Calculated properties

DFT (r2SCAN) run on Si4Ge2CSn (#6) finished: DOS within ~0.4 eV of E_F = 0.125 states/eV per atom
LAK run on Sn3Zn6La2 (#189) finished: DOS within ~0.4 eV of E_F = 0.186 states/eV per atom
optB88-vdW run on ordered WGe0.4Si1.6 (#12), substitutional Ta impurity at the W site (TaW) (site 3 of 3), 20% Ta finished: DOS within ~0.4 eV of E_F = 0.226 states/eV per atom
BLYP run on WHfN2 (#187), neutral Hf vacancy (VHf), 36-atom cell finished: DOS within ~0.4 eV of E_F = 0.218 states/eV per atom
DFT (PBEsol) run on Al12W2NbTi (#139), neutral Al vacancy (VAl) (next to 8 Al, 1 Nb, 1 Ti and 2 W), 32-atom cell finished: DOS within ~0.4 eV of E_F = 0.321 states/eV per atom
DFT (PBE) run on CuLaSbO (#129), substitutional Ge impurity at the Sb site (GeSb), 12.5% Ge (remark: doubtful: the average over energy may be far from the value at the Fermi level itself, and can even change the other way) finished: DOS within ~0.4 eV of E_F = 0.381 states/eV per atom
DFT (PBEsol) run on TaMo2N3 (Pmm2), Nb substituting for Ta, 25% Nb finished: DOS within ~0.4 eV of E_F = 0.443 states/eV per atom
DFT (PBEsol) run on RbNaTa4O12 (F-43m) finished: DOS within ~0.4 eV of E_F = 0.547 states/eV per atom
r²SCAN+D3(BJ) run on Mo3NbS8 (#25), substitutional Al impurity at the Mo site (AlMo) (site 1 of 3), 1 in 6 (remark: doubtful) finished: DOS within ~0.4 eV of E_F = 0.426 states/eV per atom
DFT (PBEsol) run on NbHf3N4 (#221), substitutional Se impurity at the N site (SeN) (next to 4 Hf and 2 Nb), 6.25% Se finished: DOS within ~0.4 eV of E_F = 0.342 states/eV per atom
DFT (PBEsol) run on CuAl2 (#164), neutral C interstitial (C_i), 27-atom cell finished: DOS within ~0.4 eV of E_F = 0.290 states/eV per atom
DFT (PBEsol) run on CuAl2-type Fe2B, neutral Fe vacancy (VFe), 24-atom cell finished: DOS within ~0.4 eV of E_F = 0.887 states/eV per atom, spin polarisation in the vicinity of the Fermi level = -7.00 %, total magnetization of the cell = 24.01 μ_B, largest atomic spin magnetic moment = 2.038 μ_B